Simulation summary

When the (11-20) surface of Y2NiZnO6 in R-3, #148 (5.4 Å slab) is calculated with DFT-r2SCAN, the surface formation energy is 1.26 J/m².

When the (100) surface of Sr2Ti2Bi2OF2 in I4/mmm, #139 (8.1 Å slab) is calculated with DFT (LDA), the surface formation energy is 1.11 J/m².